Simulation summary

PBEsol ΔSCF on r2SCAN+rVV10 geometries run on amorphous HfO2 surface with OH at an areal density of 6.7 nm⁻², surface O atom (bonded to H and Hf, and to Hf of the adsorbate; accepting an H bond from O, donating an H bond to O; 2.3 Å below the adsorbate-free surface's top heavy atom) beside the adsorbed product of the step O-H* + O-Hf(C5H5)(NMe2)2* → (O)2Hf(C5H5)(NMe2)* + HNMe2 (earlier: HfCp(NMe2)3 binds at O-H and loses NMe2 as HNMe2), coverage 0.84 per nm² (remark: its lab check passed, but had no case like this; one small patch, and a learned potential made the glass; the product may have lower forms) finished: core-level O 1s binding energy (from the vacuum level of the adsorbate-free surface, calibrated to one measured line) = 536.01 eV, core-level O 1s binding-energy shift (relative to the substrate's own line) = 1.50 eV
PBEsol ΔSCF on r2SCAN+rVV10 geometries run on hydroxylated wurtzite ZnO(0001), with 5.6 bridging OH per nm², surface O atom (bonded to H and Zn, and to Si of the adsorbate; donating an H bond to O; 0.6 Å above the adsorbate-free surface's top heavy atom) beside intact adsorbed Si2H6, coverage 0.92 per nm² (remark: its lab check passed, but had no case like this; the slab has an unscreened polarization field; the slab's own field lowers the top's lines by roughly 0.2 eV against the substrate's; at best metastable, as a reacted form is lower; a bond of the surface opens) finished: core-level O 1s binding energy (from the vacuum level of the adsorbate-free surface, calibrated to one measured line) = 534.77 eV, core-level O 1s binding-energy shift (relative to the substrate's own line) = 1.25 eV
r2SCAN ΔSCF on r2SCAN+rVV10 geometries run on α-cristobalite SiO2(101) with 4.9 single silanols per nm², surface O atom (bonded to H and Si, and to Zr of the adsorbate; 0.1 Å above the adsorbate-free surface's top heavy atom) beside intact adsorbed Zr(OEt)4, coverage 0.61 per nm² (remark: its lab check passed, but had no case like this) finished: core-level O 1s binding energy (from the vacuum level of the adsorbate-free surface, calibrated to one measured line) = 538.67 eV, core-level O 1s binding-energy shift (relative to the substrate's own line) = 0.70 eV, initial-state part of the O 1s shift (relative to the substrate's own line) = 0.63 eV, final-state (screening) part of the O 1s shift (relative to the substrate's own line) = 0.07 eV
HSE06 ΔSCF on r2SCAN+rVV10 geometries run on (0001) face of alpha-phase Al2O3, hydroxylated to 5.1 terminally bound and 5.1 bridge-bonded OH per nm², O atom (bonded to C, and to Al of the surface) of intact adsorbed acetic acid, coverage 0.73 per nm² (remark: a bond of the surface opens) finished: core-level O 1s binding energy (from the vacuum level of the adsorbate-free surface, calibrated to one measured line) = 539.38 eV, core-level O 1s binding-energy shift (relative to the substrate's own line) = 2.89 eV
r2SCAN ΔSCF on r2SCAN+rVV10 geometries run on hydroxylated (010) surface of β-Ga2O3 with OH densities of 5.8 nm⁻² (terminal) and 5.8 nm⁻² (bridging), surface O atom (bonded to 2 Ga, and to Ga of the adsorbate; 1.8 Å below the adsorbate-free surface's top heavy atom) beside the adsorbed product of the step O-GaMe2* + H2O → O-GaMe(OH)* + CH4 (earlier: GaMe3 binds at O-H and loses Me as CH4), coverage 0.73 per nm² (remark: its lab check passed, but had no case like this; the product may have lower forms) finished: core-level O 1s binding energy (from the vacuum level of the adsorbate-free surface, calibrated to one measured line) = 536.07 eV, core-level O 1s binding-energy shift (relative to the substrate's own line) = 0.33 eV, initial-state part of the O 1s shift (relative to the substrate's own line) = 0.17 eV, final-state (screening) part of the O 1s shift (relative to the substrate's own line) = 0.16 eV
HSE06 ΔSCF on r2SCAN+rVV10 geometries run on (-111)-oriented monoclinic ZrO2 after surface hydroxylation (4.5 × 10¹⁴ OH/cm² in bridging sites), surface O atom (bonded to H and Zr; accepting an H bond from S; 0.4 Å above the adsorbate-free surface's top heavy atom) beside intact adsorbed BuSH, coverage 0.75 per nm² (remark: its lab check passed, but had no case like this; at best metastable, as a reacted form is lower; a bond of the surface opens) finished: core-level O 1s binding energy (from the vacuum level of the adsorbate-free surface, calibrated to one measured line) = 535.56 eV, core-level O 1s binding-energy shift (relative to the substrate's own line) = 0.93 eV
HSE06 ΔSCF on r2SCAN+rVV10 geometries run on hydroxylated rutile SnO2(110), with 4.7 terminal OH and 4.7 bridging OH per nm², surface O atom (bonded to Sn, and to Si of the adsorbate; accepting an H bond from O; level with the adsorbate-free surface's top heavy atom) beside the adsorbed product of the step O-H* + SiH3(NiPr2) → O-SiH3* + HNiPr2, coverage 0.78 per nm² (remark: its lab check passed, but had no case like this; the product may have lower forms) finished: core-level O 1s binding energy (from the vacuum level of the adsorbate-free surface, calibrated to one measured line) = 536.06 eV, core-level O 1s binding-energy shift (relative to the substrate's own line) = 0.03 eV
HSE06 ΔSCF on r2SCAN+rVV10 geometries run on (3OH + H2O)/GaN(0001) with one adsorbate on each top-layer Ga, surface O atom (bonded to H and Ga; accepting an H bond from N, donating an H bond to O; level with the adsorbate-free surface's top heavy atom) beside reacted SiMe3(NMe2) (turned into C5H16NSi (with H from the slab, with no bond to the surface)), coverage 0.95 per nm² (remark: its lab check passed, but had no case like this; the slab has an unscreened polarization field; the surface is metastable, as it has a lower form; the slab's own field lowers the top's lines by roughly 0.2 eV against the substrate's; other products may be lower) finished: core-level O 1s binding energy (from the vacuum level of the adsorbate-free surface, calibrated to one measured line) = 535.97 eV
HSE06 ΔSCF on r2SCAN+rVV10 geometries run on hydroxylated h-La2O3(0001) with 10.0 OH nm⁻², surface O atom (bonded to 3 La, and to Al of the adsorbate; 0.3 Å below the adsorbate-free surface's top heavy atom) beside the adsorbed product of the step O-H* + AlMe3 → O-AlMe2* + CH4, coverage 0.83 per nm² (remark: its lab check passed, but had no case like this; one of several forms of this termination; the surface is metastable, as it has a lower form; the product may have lower forms; a little less sure, as it converged slowly) finished: core-level O 1s binding energy (from the vacuum level of the adsorbate-free surface, calibrated to one measured line) = 532.50 eV
RPBE ΔSCF on r2SCAN+rVV10 geometries run on clean Cu(111), O atom (bonded to H and P; one of 2 alike) of intact adsorbed BuPO3H2, coverage 0.67 per nm² (remark: its lab check passed, but had no case like this) finished: core-level O 1s binding energy (from the Fermi level, calibrated to one measured line) = 532.96 eV
r2SCAN ΔSCF on r2SCAN+rVV10 geometries run on amorphous Ta2O5 with 4.7 OH per nm², surface O atom (bonded to 2 Ta, and to Hf of the adsorbate; 1.9 Å below the adsorbate-free surface's top heavy atom; one of 2 alike) beside the adsorbed product of the step O-Hf(C5H5)(NMe2)2* + H2O → O-Hf(C5H5)(NMe2)(OH)* + HNMe2 (earlier: HfCp(NMe2)3 binds at O-H and loses NMe2 as HNMe2), coverage 0.79 per nm² (remark: its lab check passed, but had no case like this; one small patch, and a learned potential made the glass; the surface is metastable, as it has a lower form; the product may have lower forms) finished: core-level O 1s binding energy (from the vacuum level of the adsorbate-free surface, calibrated to one measured line) = 535.37 eV, core-level O 1s binding-energy shift (relative to the substrate's own line) = 0.13 eV, initial-state part of the O 1s shift (relative to the substrate's own line) = 0.02 eV, final-state (screening) part of the O 1s shift (relative to the substrate's own line) = 0.11 eV
r2SCAN ΔSCF on r2SCAN+rVV10 geometries run on hydroxylated anatase TiO2(001) at a terminal OH coverage of 4.7 nm⁻², surface O atom (bonded to H and 2 Ti; 1.1 Å below the adsorbate-free surface's top heavy atom) beside intact adsorbed ClF3, coverage 0.78 per nm² (remark: its lab check passed, but had no case like this; the real surface's full reconstruction is left out; partly dissociated, with a bond stretched by over 18%) finished: core-level O 1s binding energy (from the vacuum level of the adsorbate-free surface, calibrated to one measured line) = 537.28 eV, core-level O 1s binding-energy shift (relative to the substrate's own line) = 1.63 eV, initial-state part of the O 1s shift (relative to the substrate's own line) = 0.49 eV, final-state (screening) part of the O 1s shift (relative to the substrate's own line) = 1.14 eV